Simulation summary

We ran PET-OMAD-S (machine-learned potential) on ordered MgCl1.5Br0.5(11-20) surface [No. 187] (4.3 Å film) and found that its surface formation energy is 0.06 J/m2.
We ran PBEsol on a neutral vanadium antisite on the tantalum site in C3Ta2V [No. 164] (24-atom cell) and found that its density of states N(E) averaged over approximately EF ± 0.4 eV is 0.403 states/eV per atom.